Task: estimate the r2SCAN result for MoAlB4 (space group Immm).
Answer: Mo 4d orbital occupancy per atom 5.2, occupied Mo 4d band center relative to the Fermi level -3.82 eV, Al 3p orbital occupancy per atom 1.4, occupied Al 3p band center relative to the Fermi level -8.73 eV, B 2p orbital occupancy per atom 2.6 and occupied B 2p band center relative to the Fermi level -6.17 eV

Task: estimate the r2SCAN result for Y₂Pt₂Ga₃ (space group C2/m, no. 12).
Answer: Ga 4p orbital occupancy per atom 2.3 and occupied Ga 4p band center relative to the Fermi level -3.31 eV